Within rSCAN, MoAs (P4/nmm) is found to have an average volume per atom of 15.6 A^3/atom. Within HSE06+D3(BJ), Sb2Se (P4/nmm) is found to have an average volume per atom of 24.5 A^3/atom. Cd3Mg2S5 (R-3m) was studied in DFT-LDA, where its average volume per atom equals 18.7 A^3/atom. Ir3Cr (Pm-3m) (-1.5% biaxial strain in the (110) plane) was studied in GGA-PBEsol, where its average volume per atom equals 13.2 A^3/atom. MgBeSi2As4 (I-42m) was studied in r2SCAN meta-GGA, where its average volume per atom equals 21.0 A^3/atom. ZrSSe (P-3m1) was studied in DFT-LDA, where its average volume per atom equals 22.1 A^3/atom. Within HISS+SOC, CuPd2As (Fm-3m) is found to have an average volume per atom of 14.3 A^3/atom. Within GGA-PBEsol, BaAg2P2 (I4/mmm) is found to have an average volume per atom of 20.4 A^3/atom.